Computed values

- Ra2ZrO4(100) slab (I4/mmm), 10.5 Å film: r²SCAN surface energy 0.97 J/m²
- Lu2Si2O7(010) slab (P2_1/c), 10.6 Å film: SevenNet-l3i5 (machine-learned potential) surface energy 1.03 J/m²
- RuIrCu(110) slab (P4/nmm), 7.6 Å film: r2SCAN+D3(BJ)-ATM surface energy 3.07 J/m²
- YPt2Ge(110) slab (Pnma), 7.6 Å film: r2SCAN+SOC surface energy 1.30 J/m²